Q: What does r2SCAN+rVV10 give for the reaction HfCp(NMe2)3 → Hf(C5H5)(NMe2)2* + NMe2* (HfCp(NMe2)3 = (cyclopentadienyl)tris(dimethylamido)hafnium) at a full inhibitor layer of (dimethylamino)trimethylsilane (bound by SiMe3(NMe2) → SiC5H14N* + ½ H2; 1.9 per nm²) on bare ruthenium(0001) (A = 1.57 nm² per cell) (remark: not checked against measurements; from a constrained structure, not a true saddle; the inhibitors move aside, over an unknown barrier)?
A: The reaction barrier from the adsorbed state is 2.27 eV.

Q: What does rev-vdW-DF2//r2SCAN+rVV10 give for MoCl5 adsorbed on a full inhibitor layer of butanethiol (bound by BuSH + OH* → C4H9S* + H2O; 3.3 per nm²), less one molecule per cell, on a-HfO2 slab with 6.7 surface OH per nm² (A = 1.19 nm² per cell) (remark: not checked against measurements; includes a rearrangement of the surface; one patch of a glass that a learned potential made)?
A: The adsorption energy for molecular (undissociated) adsorption, negative if favorable is -1.50 eV.

Q: What does transition-state theory on ωB97M-V//r2SCAN+rVV10 give for the reaction [C2H5O]* + MoO2Cl2 → Cl* + [C2H5O]MoO2Cl at a full inhibitor layer of ethanol (bound by EtOH + OH* → C2H5O* + H2O; 3.4 per nm²) on a-MoO3 with 4.1 OH/nm² (Mo native oxide model) (1.46 nm² supercell, gas pressure 10 Pa) (remark: not checked against measurements; a structure isn't fully relaxed; from a constrained structure, not a true saddle; one patch of a glass that a learned potential made; with estimated vibrations)?
A: The base-10 logarithm of the per-site net rate in s⁻¹ at 250 °C, assuming no competing reactions is 2.1, the base-10 logarithm of the per-site net rate in s⁻¹ at 400 °C, assuming no competing reactions is 1.5 and the base-10 logarithm of the per-site net rate in s⁻¹ at 550 °C, assuming no competing reactions is 1.0.

Q: What does transition-state theory on rev-vdW-DF2//r2SCAN+rVV10 (no better than guessing on published processes) give for the initial uptake of AlCl3 with no inhibitor on pair of bare Mo(110) and, as its reference, amorphous SiO2 with 4.1 OH/nm² (precursor partial pressure 10 Pa) (remark: this method missed its lab check on sticking probabilities; first steps on ideal surfaces, not a film's selectivity; one patch of a glass that a learned potential made; the reference surface relaxed to a lower form; the slab has a lower form; this approach missed its lab check on selectivity; uptake on Mo(110) may be too high; uptake on SiO2 may be too high)?
A: The log10 of the ratio of the uptake rate on Mo(110) to that on SiO2 at 150 °C is 0.0, the log10 of the ratio of the uptake rate on Mo(110) to that on SiO2 at 250 °C is 0.0 and the log10 of the ratio of the uptake rate on Mo(110) to that on SiO2 at 350 °C is 0.0.

Task: estimate the optB88-vdW//r2SCAN+rVV10 result for the reaction Ge-H* + MoOCl4 → Ge-MoOCl3* + HCl on hydrogen-passivated Si0.5Ge0.5(100)-(2×1) surface with a single H on every dimer atom (A = 1.22 nm² per cell) (remark: r2SCAN+rVV10 missed its lab check on barriers; one random arrangement of the alloy).
Answer: ETS − E(separated reactants) -0.12 eV

Q: What does optB88-vdW//r2SCAN+rVV10 give for the reaction [C8H18O3P]* + Mo(CO)6 → [C8H18O3P]Mo(CO)5* + CO at a full inhibitor layer of octylphosphonic acid (bound by OctPO3H2 + OH* → PC8H18O3* + H2O; 4.1 per nm²), less one molecule per cell, on a-SiO2 slab with 4.1 surface OH per nm² (A = 1.45 nm² per cell) (remark: not checked against measurements; one patch of a glass that a learned potential made; the reference layer relaxed to a lower form; the slab has a lower form)?
A: The reaction energy with the products still adsorbed, referenced to the separated reactants is 1.11 eV.

Task: estimate the transition-state theory on rev-vdW-DF2//r2SCAN+rVV10 result for the reaction Mo(PhEt)2 → Mo(PhEt)* + PhEt* (Mo(PhEt)2 = bis(ethylbenzene)molybdenum) on bare copper(111) (1.48 nm² supercell, gas pressure 10 Pa) (remark: this method missed its lab check on sticking probabilities; crowded by its periodic images; the adsorbed molecule is an ion; the path was followed in a higher electronic state; the saddle covers only part of the step).
Answer: Arrhenius activation energy of the reaction from the adsorbed state at 250 °C 1.50 eV and log10 of the rate constant from the adsorbed state in s⁻¹ at 250 °C -1.7

Task: estimate the optB88-vdW//r2SCAN+rVV10 result for the reaction O-H* + Ru(EtCp)2 → O-Ru(EtCp)* + EtCpH (Ru(EtCp)2 = bis(ethylcyclopentadienyl)ruthenium) at a full inhibitor layer of 3-hexyne (bound by hexyne + H* → C6H11*; 3.1 per nm²), less one molecule per cell, on TiN(111) surface with a full O monolayer at bulk-continuation N sites, one in three O present as O-H (A = 1.62 nm² per cell) (remark: not checked against measurements).
Answer: reaction energy with the products still adsorbed, referenced to the separated reactants 1.10 eV and reaction energy from the separated reactants to the separated products 1.26 eV

Q: What does transition-state theory on rev-vdW-DF2//r2SCAN+rVV10 give for (tert-butylimido)tris(dimethylamido)tantalum adsorbed on a full inhibitor layer of aniline (bound by aniline → C6H6N* + ½ H2; 2.7 per nm²), less one molecule per cell, on bare tungsten(110) (A = 1.48 nm² per cell) (remark: not checked against measurements; its electronic state is in doubt; with estimated vibrations)?
A: The Arrhenius activation energy for molecular desorption (250 °C) is 0.90 eV, the log10(k_des/s⁻¹) for molecular desorption at 150 °C is 9.0, the log10(k_des/s⁻¹) for molecular desorption at 250 °C is 11.1 and the log10(k_des/s⁻¹) for molecular desorption at 350 °C is 12.5.

Q: What does transition-state theory on optB88-vdW//r2SCAN+rVV10 give for the reaction Hf(NMe2)4 → C8H23HfN4* + H* (by C-H scission; Hf(NMe2)4 = tetrakis(dimethylamido)hafnium) at a full inhibitor layer of butanethiol (bound by BuSH + OH* → C4H9S* + H2O; 3.8 per nm²), less one molecule per cell, on disordered RuO2 on Ru(0001) with an OH density of 3.8 nm⁻² (ruthenium native-oxide model) (1.57 nm² supercell, gas pressure 10 Pa) (remark: not checked against measurements; an unconfirmed saddle; its electronic state is in doubt; one patch of a glass that a learned potential made; the product can fall back, so it assumes a further step that takes 1 s; the reference layer relaxed to a lower form; with estimated vibrations)?
A: The base-10 logarithm of the per-site net rate in s⁻¹ at 150 °C, assuming no competing reactions is -13.7, the base-10 logarithm of the per-site net rate in s⁻¹ at 250 °C, assuming no competing reactions is -13.9 and the base-10 logarithm of the per-site net rate in s⁻¹ at 350 °C, assuming no competing reactions is -14.6.

Task: estimate the RPBE//r2SCAN+rVV10 result for the reaction Mo(CO)6 → Mo(CO)5* + CO on θ-TaN(0001) (full NH layer at the lattice positions of the next N) (A = 0.89 nm² per cell) (remark: not checked against measurements; a product has no bond to the surface, and might desorb; a structure isn't fully relaxed; its electronic state is in doubt).
Answer: reaction energy with the products still adsorbed, referenced to the separated reactants 1.81 eV, reaction energy from the separated reactants to the separated products 1.67 eV and product desorption energy -0.14 eV

Task: estimate the transition-state theory on r2SCAN+rVV10 result for the reaction AlCl3 → AlCl3* (between the inhibitors) at a full inhibitor layer of butanethiol (bound by BuSH → C4H9S* + ½ H2; 5.9 per nm²), less one molecule per cell, on bare Mo(110) (1.54 nm² cell, gas at 10 Pa) (remark: not checked against measurements; from a constrained structure, not a true saddle; the top may be a constrained point on the way into the layer; with estimated vibrations).
Answer: Arrhenius activation energy of the reaction from the adsorbed state at 250 °C 0.48 eV, log10 of the pre-exponential factor for the reaction from the adsorbed state in s⁻¹ at 250 °C 12.9, log10 of the rate constant from the adsorbed state in s⁻¹ at 250 °C 8.3, log10 of the backward rate constant (s⁻¹) at 250 °C -7.2 and log10 of the reaction probability at 250 °C -4.7